DFT results

According to ωB97X-D3(BJ), the gas-phase addition Ta((CH3)3CN)(N(CH3)2)3 + SiH2Cl2 → Ta(SiH2ClNC(CH3)3)(N(CH3)2)3Cl has a Hirshfeld charge on the Ta in the first reactant of 0.67 e, a Si-Cl distance (reacting bond in the second reactant) of 2.04 Å, a Si-Cl Mayer bond order (reacting bond in the second reactant) of 1.18 and a Hirshfeld charge on the Si in the second reactant of 0.35 e.